Calculations on HfTiNb2N4 (P2/m, No. 10) (+1.5% (001) biaxial strain, out-of-plane dimension fixed) with PET-MAD-S 1.6 (machine-learned potential) yield an E_strained − E_unstrained of 7.793 meV atom⁻¹ and a mean in-plane stress (negative in compression) of 7.518 GPa.
With SevenNet-0 (machine-learned potential), we obtain for Fe6SnGe2Si3 (P3m1) (+3.6% uniaxial strain along [0001]) an E_strained − E_unstrained of 8.518 meV atom⁻¹ and an applied uniaxial stress (σ > 0 for tension) of 5.770 GPa.